First-principles data

Formula, Space group, Case, Method, Remark, Result
Al2NP, P3m1, "(11-20) surface, 5.2 Å film", GGA-PBEsol, -, calculated band gap 1.37 eV
PdSe, P63/mmc, "(10-10) surface, 6.6 Å film", MACE-MPA-0 (machine-learned potential), -, surface formation energy 0.35 J/m^2
zinc blende aluminum antimonide, -, "(110)-oriented surface, 4.4 Å film", GGA-PBEsol, -, surface formation energy 0.54 J/m^2
zinc, -, "(0001) surface slab, about 7 Å thick, with Ga for the outermost Zn", GGA-PBEsol, -, D(E) averaged from about 0.2 eV below to about 0.2 eV above EF 0.426 states/eV per atom
AgCuZn2, P4/mmm, "(110) surface, 8.5 Å film", GGA-PBE, -, E_vac − EF 4.56 eV
Bi2SbAsSe3Te3, -, sheet, GGA-PBE, doubtful, electron affinity χ 4.51 eV
Cu3Al2, "C2/m, #12", "(001)-oriented surface, 4.2 Å film", GGA-PBEsol, -, ⟨dNN⟩ 2.449 angstrom; film thickness measured between the outermost atomic centers 2.797 angstrom; minimum interatomic distance 2.445 angstrom
alpha-cristobalite gallium phosphate, -, "(110)-oriented surface, 5.0 Å film", GGA-PBEsol, -, ionisation energy 8.36 eV
MgZnO2, "P3m1, #156", "(11-20)-oriented surface, 9.8 Å film", HSE, -, ionisation energy 6.88 eV
AgTlSe, Pnma, "(010) surface, 9.2 Å film", LDA, doubtful: it includes the strain energy of another functional's geometry, surface formation energy 0.41 J/m^2
24H-cadmium iodide, -, "ultrathin sheet, 2 layers", PBE+D3(BJ), -, effective mass of electrons 0.46 m_e
rock salt rubidium hydride, -, -, GGA-PBEsol, -, highest Γ-point phonon frequency of the simulation cell 579.7 cm-1
GeSb2S4, "R3m, #160", -, rev-vdW-DF2, -, a-axis length 3.865 angstrom; lattice constant c 37.64 angstrom
Hf4ZrS10, C2/m, -, MACE-MPA-0+D3(BJ) (machine-learned potential), -, atomic volume 21.7 Å³/atom
Ge13Si3, Cm, "neutral Li interstitial, 32-atom cell", GGA-PBE, -, calculated energy gap between occupied and unoccupied states 0.000 eV
MgHgZn3S5, R3m, -, GGA-PBEsol, -, effective mass of electrons 0.15 m_e